Calculated properties

- tetragonal AgGaS₂: GGA-PBEsol cell parameter a 5.668 Å, mass density 4.727 g cm⁻³, mean nearest-neighbour distance 2.356 Å, S–neighbour distance averaged over the 4 closest atoms 2.404 Å [lab value: a = 5.755 Å, density 4.72 g/cm³ (chalcopyrite, X-ray)]
- GeSi₁₃ (P1, no. 1), B dopant on a Si site (BSi) (site 2 of 13), 1 in 26: GGA-PBEsol cell parameter a 3.799 Å, cell parameter along the b axis 6.601 Å, lattice parameter c 11.47 Å, average nearest-neighbor distance at the 4-coordinate dopant site 2.058 Å, change in average atomic volume -3.341 %
- MoNi (P4/mmm): GGA-PBEsol (remark: without LO-TO splitting) highest Γ-point phonon frequency 247 1/cm
- BiSbTe3 (C2/m): PET-OMAD-S+D3(BJ) (machine-learned potential) enthalpy of formation -0.17 eV/atom